First-principles data

1. monoclinic AlGe2Hf3LaO18Sr5 (space group P21/m), (001) surface plane, against: GaN: band alignment (HSE06, as a correction to r²SCAN) (remark: from the mean of two faces 1.3 eV apart; about 0.3 eV more on a face of like energy) HSE06 VBO for holes coming from GaN -0.85 eV, lower of the HSE06 electron and hole injection barriers from GaN -0.85 eV
2. monoclinic Hf2O6Th (space group C2/c), (31-1) surface plane: band alignment (HSE06, as a correction to r²SCAN) (remark: about 0.9 eV less on a face of like energy) HSE06 VBO for holes coming from GaN 1.42 eV, lower of the electron and hole barriers from GaN (HSE06, most stable facet) 1.42 eV
3. Sr2YTaO6 (space group P21/c), (001) surface: band alignment (HSE06, as a correction to r²SCAN) (remark: from the mean of two faces 1.4 eV apart; about 1.6 eV more on a face of like energy) HSE06 VBO for holes coming from GaN -0.47 eV, lower of the electron and hole barriers from GaN (HSE06, most stable facet) -0.47 eV
4. orthorhombic B2O6SrTh (space group Pmn21), (010) surface plane, against: GaN: band alignment (HSE06, as a correction to r²SCAN) (remark: about 2.1 eV more on a face of like energy) HSE06 VBO for holes coming from GaN -2.15 eV, lower of the electron and hole barriers from GaN (HSE06, most stable facet) -2.15 eV